Calculated properties

gas-phase reaction SiCl3 → SiCl2 + Cl by ωB97M-V//PBE0-D3(BJ) => reaction enthalpy for bond cleavage at 298 K 265.4 kJ mol⁻¹, ΔGr at 298 K and 1 bar 228 kJ mol⁻¹, ΔGr at 500 K and 1 bar 202 kJ mol⁻¹, ΔGr at 700 K and 1 bar 176 kJ mol⁻¹
β-Si3N4(0001) surface terminated with 6.0 NH2 and 6.0 NH per nm², band of the antisymmetric N-H stretch of hydrogen-bonded NH2 bonded to Si (one mode per cell) at the reacting site after the step N-H* + Hf(NEtMe)4 → N-Hf(NEtMe)3* + HNEtMe, cell covering 1.5 square nanometres by r²SCAN+rVV10 (remark: the product may have lower forms) => average bond length for the stretching mode 1.011 Å, Cartesian harmonic force constant k coupling the two atoms along their bond 41.6 eV/Å², H···N hydrogen-bond length 2.22 Å
gaseous GeH3Et, name: ethylgermane by binary-encounter-Bethe (BEB) theory on Hartree-Fock orbitals with an ωB97M-V threshold (remark: not checked against measurements) => ⟨σ_ion v⟩ for Maxwellian electrons at kT_e = 2 eV 1.9e-16 m³/s, ⟨σ_ion v⟩ for Maxwellian electrons at kT_e = 3 eV 1.8e-15 m³/s, ⟨σ_ion v⟩ for Maxwellian electrons at kT_e = 5 eV 1.3e-14 m³/s, ⟨σ_ion v⟩ for Maxwellian electrons at kT_e = 10 eV 7.1e-14 m³/s
clean RuAl(110), C atom (in C8H10O2Ru; bonded to 3 H and C; one of 2 alike) of reacted tricarbonyl(2,3-dimethylbutadiene)ruthenium (split into C8H10O2Ru (on Al and Ru) and CO (on Ru)), θ = 1.00 nm⁻² by RPBE ΔSCF on r²SCAN+rVV10 geometries (remark: not checked against measurements; other products may be lower; a charge-transfer final state, so the main line may lie higher) => core-level C 1s binding-energy shift (relative to C bonded to 3 H and C in gaseous Ru(dmbd)(CO)3, after adding the adsorbate-free surface's work function) -1.54 eV
gas-phase reaction Si(OMe)3(OEt) → Si(OH)(OMe)3 + C2H4 by ωB97M-V//PBE0-D3(BJ) (remark: not checked against measurements) => enthalpy of reaction at 298 K 57.1 kJ mol⁻¹, ΔGr at 298 K and 1 bar 8 kJ mol⁻¹, ΔGr at 500 K and 1 bar -27 kJ mol⁻¹, ΔGr at 700 K and 1 bar -63 kJ mol⁻¹
surface decomposition of CH3C(CH)CH3* to CH3C(C)CH3* + H* on the Al termination of Al3Ti(110) by harmonic transition-state theory on optB88-vdW//rev-vdW-DF2 (remark: the same calculation in rev-vdW-DF2 missed its lab check on barriers) => log10 k_fwd (s⁻¹) at 200 °C 9.1, log10 k_fwd (s⁻¹) at 300 °C 9.8, log10 k_fwd (s⁻¹) at 400 °C 10.3, 300 °C reverse rate constant per site at unit coverages, log10(k/s⁻¹) 10.4
indium zinc oxide (amorphous, 1 In per 3 Zn), O atom (of a hydroxyl; neighbours Zn at 1.94 Å (which has 4 O), Zn at 1.97 Å (4 O), Zn at 2.09 Å (4 O); H at 1.015 Å; 1.02 Å from the defect) at interstitial H (charge +1; as a hydroxyl; nearest metals Zn at 2.4 Å, Zn at 2.5 Å, Zn at 2.5 Å, Zn at 2.5 Å and In at 2.6 Å), convolved with a 1 eV broadening function, energies calibrated on the observed peak of ZnO by r²SCAN with a full core hole (remark: such values missed their lab check; a learned potential made the glass) => O K-edge absorption onset at a cross section of 0.25 Mb 533.69 eV, centre of gravity of the oxygen K-edge X-ray absorption spectrum over 528–548 eV 540.07 eV, O K-edge XAS peak position (1st of 3 peaks) 537.2 eV, energy of the 2nd of 3 peaks in the O K-edge XANES 541.5 eV, O K-edge absorption peak energy (3rd of 3 peaks) 546.0 eV
reaction Mo((CH3)3CNH)(NH)* → Mo((CH3)3CNH2)N* on Mo/N-terminated β-Mo2N(001) by harmonic transition-state theory on RPBE//rev-vdW-DF2 => log10 k_fwd (s⁻¹) at 200 °C -3.3, log10 k_fwd (s⁻¹) at 300 °C -0.3, log10 k_fwd (s⁻¹) at 400 °C 1.9, decadic logarithm of the backward rate coefficient in s⁻¹ at 300 °C 2.6